When the reaction CO2* → CO* + O* on Si-terminated tetragonal WSi2(112) precovered with 12.9 O per nm² (1.24 nm² cell) is calculated with rev-vdW-DF2 (remark: the surface itself rearranges; the layer rearranges into a higher form than its reference, and a lower one may exist; may include a further rebuilding of the surface), the length of the breaking O-C bond in the transition state is 1.95 Å, the ν‡ (magnitude of the imaginary frequency, fixed slab) is 134 cm^-1, the net charge on the adsorbate at the saddle point (Bader partitioning) is -1.58 e and the ZPE correction to the forward barrier is -0.06 eV.